Computed values

When a surface Hf atom (bonded to 6 O, and to Cl of the adsorbate; 3.3 Å below the adsorbate-free surface's top heavy atom) beside intact adsorbed AlCl3 on amorphous HfO2 with a surface OH density of 6.7 nm⁻² (adsorption density 0.84 nm⁻²) is calculated with r2SCAN ΔSCF on r2SCAN+rVV10 geometries (remark: its lab check passed, but had no case like this; one small patch, and a learned potential made the glass; a bond of the surface opens; less sure for a transition metal in a compound), the XPS chemical shift of Hf 4f7/2 from the substrate component is 0.33 eV, the initial-state contribution to the Hf 4f7/2 core-level shift relative to the substrate peak is 0.30 eV and the Hf 4f7/2 XPS shift due to final-state effects, measured from the substrate's own peak is 0.03 eV.
When an O atom (bonded to 4 In; 2.27 Å from the defect) at an O vacancy holding two H (charge +2; as one H on metal and a hydroxyl; the missing O was bonded to 4 In and 1 Zn; nearest metals Zn at 2.0 Å, In at 2.3 Å, In at 2.6 Å, In at 2.7 Å and In at 2.8 Å) in amorphous indium-zinc oxide (5:1 In:Zn) is calculated with HSE06 on r2SCAN geometries (remark: such values missed their lab check; a learned potential made the glass), the ¹⁷O quadrupolar coupling constant C_Q is -1.88 MHz.
We ran r2SCAN+rVV10 on wurtzite-type Al0.83Sc0.17N with indium substituted on 8.33% of the cation sites (cell and ions relaxed to zero stress, single Al36Sc8In4N48 SQS cell) and found that its ECN(Al) is 4.0, its average length of bonds to Al is 1.903 Å, its ECN(In) is 4.0, its average length of bonds to In is 2.115 Å, its ECN(Sc) is 4.0 and its average length of bonds to Sc is 2.069 Å.
When wurtzite Al0.83Sc0.17N with O on 12.5% of the anion sites and compensating vacancies on 4.17% of the cation sites (stress-free, one quasi-random Al38Sc8N42O6 cell, single domain) is calculated with DFT-LDA (remark: not checked against measurements), the piezoelectric tensor component e33 is 2.46 C m⁻², the piezoelectric tensor component e31 is -0.90 C m⁻², the piezoelectric tensor component e15 is -0.30 C m⁻² and the piezoelectric stress constant e31,f of a clamped thin film is -2.25 C m⁻².
We ran r2SCAN+rVV10 on butanethiol adsorbed on TiN(111) surface with 1 ML of NH at the lattice positions of the next N layer (supercell area of 0.93 nm²) and found that its shortest distance from the molecule's S to the surface's H is 2.70 Å and its net Bader charge of the adsorbed molecule is -0.01 e.
We ran rev-vdW-DF2 on Al(CH3CH(CH2)CH3)3I* → Al(CH3CH(CH2)CH3)3* + I* on the Al-terminated Al3Ta(110) surface (remark: this method missed its lab check; only an estimate, as no saddle converged) and found that its activation energy from the adsorbed reactant is 0.40 eV.
We ran r2SCAN+rVV10 on ZrO2 (Pca2₁) doped with Ce at 25% of the cation sublattice (zero pressure, single Zr24Ce8O64 SQS realization, uniform (no nucleation or domain walls) switching through the tetragonal phase) (remark: not checked against measurements; the polar phase is strongly distorted) and found that its end-point energy difference of the switching path (final minus initial) at fixed dopant arrangement is -3.5 meV per formula unit and its ½ΔP on switching, c-axis component is 36.0 μC/cm².
When the gas-phase oxidative-addition TS for Ru(C6H6) + H2O → RuH(C6H6)(OH) (reaction path with spin multiplicity 3) is calculated with ωB97X-D3(BJ), the r(O–H) for the bond being broken is 1.42 Å, the Mayer bond order (MBO) of the O–H bond being broken is 0.34, the Ru-O distance (forming bond) is 2.08 Å, the BO_Mayer(Ru–O) of the forming bond is 0.55, the Ru-H distance (forming bond) is 1.64 Å and the BO_Mayer(Ru–H) of the forming bond is 0.61.
We ran ωB97X-D3(BJ) on the gas-phase reaction SiCl(CH3)3 + cyclo[NHSiH2NHSiH2] → Si(CH3)3(cyclo[NSiH2NHSiH2]) + HCl (second reactant: a molecular model of a silazane ring of two Si; surface modeled: silicon nitride) (remark: a structure keeps a stray imaginary mode) and found that its ΔrS(298 K, 1 bar) is -2.1 J/(mol K) and its zero-point energy correction to the reaction enthalpy is -10.1 kJ mol⁻¹.
We ran B2GP-PLYP-D3(BJ)//ωB97X-D3(BJ) on the process e⁻ + AsH(CF3) → AsH + CF3⁻ (dissociative attachment, gas phase) (remark: not checked against measurements) and found that its thermochemical threshold Eth(0 K) is 0.78 eV.
When the reaction FeF2(CO)2(g) + e⁻ → FeF2(CO)(g) + CO⁺(g) + 2e⁻ is calculated with r2SCAN-D4//ωB97X-D3(BJ) (remark: not checked against measurements), the thermochemical threshold Eth(0 K) is 14.56 eV.
When Rh(CH2CHCH)(CO)2 on the (111) surface of rhodium precovered with 9.9 oxygen atoms per nm² (A = 1.01 nm²) is calculated with RPBE//rev-vdW-DF2 (remark: the same calculation in rev-vdW-DF2 missed its lab check on clean surfaces; the layer rearranges into a higher form than its reference, and a lower one may exist; the search may have missed a lower arrangement of the layer; it binds differently on the clean surface), the coverage-induced change in adsorption energy from the clean surface (positive if weaker) is 2.66 eV.